First-principles data

A surface Co atom (bonded to H and 9 Co, and to Si of the adsorbate; 0.1 Å above the adsorbate-free surface's top heavy atom; one of 4 alike) beside reacted Si2H6 (split into H4Si2 (on Co) and 2 × H (on Co)) on adsorbate-free Co(0001) (θ = 1.19 nm⁻²) was studied in RPBE ΔSCF on r2SCAN+rVV10 geometries (remark: its lab check passed, but had no case like this; other products may be lower; about the mean of a spin-split line), where its core-level Co 2p3/2 binding-energy shift (relative to the substrate's own line) equals -0.03 eV.